Simulation summary

According to r2SCAN+rVV10, cubic Mg₂GdCa [Fm-3m, No. 225] has an atomic volume of 29.2 Å3/atom. According to r2SCAN meta-GGA, monoclinic La₈P₄Se₃ [C2/m, No. 12] has an atomic volume of 29.7 Å3/atom. At the r2SCAN meta-GGA level, Zr3GeAs5 [Pm] shows an atomic volume of 19.1 Å3/atom. According to r2SCAN meta-GGA, monoclinic Rh₂PaY [P2₁/m, No. 11] has an atomic volume of 21.4 Å3/atom. At the rev-vdW-DF2 level, InAsSe3 [Cmc21] shows an atomic volume of 24.9 Å3/atom. At the HSE06 hybrid DFT level, Ca23Ge4VO32 [Cmmm] shows an atomic volume of 13.7 Å3/atom. According to r2SCAN meta-GGA, monoclinic CuNi₇Sc₈P₈ [Pm, No. 6] (no spin) has an atomic volume of 13.9 Å3/atom. According to r2SCAN meta-GGA, monoclinic Mn₄Sr₇BaGe₈O₄S₂₄ [Cm, No. 8] has an atomic volume of 23.9 Å3/atom. At the r2SCAN meta-GGA level, cubic TaThN₃ [Pm-3m, No. 221] shows an atomic volume of 13.2 Å3/atom. At the r2SCAN+rVV10 level, tetragonal RbPN₂ [I-42d, No. 122] shows an atomic volume of 13.0 Å3/atom. According to r2SCAN meta-GGA, tetragonal In₃Y₂ [P4/mbm, No. 127] has an atomic volume of 26.6 Å3/atom. At the r2SCAN meta-GGA level, orthorhombic Sn₂Te₃O₈ [Cmcm, No. 63] shows an atomic volume of 17.0 Å3/atom.